r²SCAN+rVV10 predicts that Cr4AgZnTe8 (F-43m) has a density of states within about 0.4 eV of the Fermi level of 0.253 states/eV per atom, a spin polarisation near the Fermi level of 28.37 % and a largest spin moment on one atom of 3.233 μB.
r²SCAN+SOC gives Y4ZrN5 (I4/m) a volume of 14.0 Å³ per atom.